{"compound": "Nb3S", "space_group": "Pm-3n", "method": "DFT-PBEsol", "DOS within ~0.2 eV of E_F [states/eV per atom]": 0.544}
{"compound": "MgAgPt3Si", "space_group": "R3m", "method": "DFT (r2SCAN)", "DOS within ~0.2 eV of E_F [states/eV per atom]": 0.285}
{"compound": "Tl6ScCa", "space_group": "P4/mmm", "method": "DFT (r2SCAN)", "DOS within ~0.2 eV of E_F [states/eV per atom]": 0.638}
{"compound": "BaTiSe3 (barium titanium selenide)", "space_group": "P63/mmc", "system": "uniaxial [0001] strain of +1%", "method": "DFT (r2SCAN)", "remark": "doubtful", "DOS within ~0.2 eV of E_F [states/eV per atom]": 0.244}
{"compound": "AlAg7", "space_group": "Pmmm", "method": "HSE12s", "DOS within ~0.2 eV of E_F [states/eV per atom]": 0.237}
{"compound": "SnPtZr6", "space_group": "Pm-3", "method": "DFT-PBEsol", "DOS within ~0.2 eV of E_F [states/eV per atom]": 0.929, "arithmetic mean of the Voigt and Reuss shear moduli [GPa]": 55.22, "Hill-averaged Young's modulus [GPa]": 144.7, "elastic tensor component C11 [GPa]": 234.3, "elastic tensor component C12 [GPa]": 73.01, "elastic tensor component C44 [GPa]": 42.67}
{"compound": "Sr4Se3", "space_group": "R-3m", "method": "BEEF-vdW", "DOS within ~0.2 eV of E_F [states/eV per atom]": 0.217}
{"compound": "CrIr", "space_group": "P4/mmm", "method": "WC+SOC", "DOS within ~0.2 eV of E_F [states/eV per atom]": 0.960, "average Fermi velocity [10⁵ m/s]": 4.096}
{"compound": "Pd3BaO4", "space_group": "Cmmm", "method": "DFT (r2SCAN)", "DOS within ~0.2 eV of E_F [states/eV per atom]": 0.530}
{"compound": "SnIrTe4", "space_group": "P2/m", "method": "r²SCAN+D3(BJ)", "DOS within ~0.2 eV of E_F [states/eV per atom]": 0.328}
{"compound": "Sn2NbS2Se4", "space_group": "P3m1", "system": "under biaxial strain of -2.4% in the (0001) plane", "method": "r²SCAN+D3(BJ)", "DOS within ~0.2 eV of E_F [states/eV per atom]": 0.496, "E(ε) − E(0) [meV/atom]": 15.24, "average in-plane stress (tensile positive) [GPa]": -4.455}
{"compound": "A15 trivanadium silicide", "method": "SCAN+rVV10", "DOS within ~0.2 eV of E_F [states/eV per atom]": 1.451}
{"compound": "Ti3WHfC5", "space_group": "R3m", "method": "DFT-PBEsol", "DOS within ~0.2 eV of E_F [states/eV per atom]": 0.255}
{"compound": "ordered In0.75Al0.25As", "space_group": "R-3m", "system": "lattice parameters set to In3AlP4 values", "method": "DFT-PBEsol", "remark": "doubtful", "DOS within ~0.2 eV of E_F [states/eV per atom]": 0.430}
{"compound": "Cu6Ge", "space_group": "R-3m", "system": "at 2 gigapascals", "method": "mBEEF", "DOS within ~0.2 eV of E_F [states/eV per atom]": 0.275}
{"compound": "CoCeGeH", "space_group": "P4/nmm", "method": "SCAN", "remark": "doubtful: the average over energy may be far from the value at the Fermi level itself, and can even change the other way", "DOS within ~0.2 eV of E_F [states/eV per atom]": 1.498}
{"compound": "Al4CuNiIr2", "space_group": "Amm2", "method": "hybrid DFT (HSE06)", "DOS within ~0.2 eV of E_F [states/eV per atom]": 0.214}
{"compound": "VAuTe2", "space_group": "R-3m", "system": "at 15 gigapascals", "method": "DFT (LDA)", "DOS within ~0.2 eV of E_F [states/eV per atom]": 0.424}
{"compound": "SeTe", "space_group": "C2/m", "system": "+2% (001) biaxial strain, out-of-plane dimension fixed", "method": "rev-vdW-DF2", "DOS within ~0.2 eV of E_F [states/eV per atom]": 0.362, "average Fermi velocity [10⁵ m/s]": 7.203, "E(ε) − E(0) [meV/atom]": 6.576, "average in-plane stress (tensile positive) [GPa]": 1.701}
{"compound": "Cu3MoSe4", "space_group": "P-43m", "method": "LAK", "remark": "doubtful: a missing or small moment may come from starting with too little spin, or none", "DOS within ~0.2 eV of E_F [states/eV per atom]": 0.823}
{"compound": "Y2CoPt", "space_group": "P4/mmm", "system": "on the lattice of Y2CoNi", "method": "DFT (LDA)", "DOS within ~0.2 eV of E_F [states/eV per atom]": 0.582, "average Fermi velocity [10⁵ m/s]": 4.954, "maximum spin magnetic moment on a single atom [μ_B]": 0.000}
{"compound": "Ga5IrNb", "space_group": "P4/mmm", "system": "at 5 gigapascals", "method": "hybrid DFT (HSE06)", "DOS within ~0.2 eV of E_F [states/eV per atom]": 0.317}
{"compound": "Heusler SnNi2Lu", "space_group": "Fm-3m", "system": "lattice parameters set to UNi2Sn values", "method": "DFT-PBEsol", "DOS within ~0.2 eV of E_F [states/eV per atom]": 0.657, "average Fermi velocity [10⁵ m/s]": 3.973, "arithmetic mean of the Voigt and Reuss shear moduli [GPa]": 35.47, "Hill-averaged Young's modulus [GPa]": 96.48, "elastic tensor component C11 [GPa]": 161.7, "elastic tensor component C12 [GPa]": 91.27}
{"compound": "Al3Ni2Co2Hf", "space_group": "P-4m2", "system": "lattice parameters set to HfCo2Ni2Ga3 values", "method": "DFT (r2SCAN)", "DOS within ~0.2 eV of E_F [states/eV per atom]": 0.727}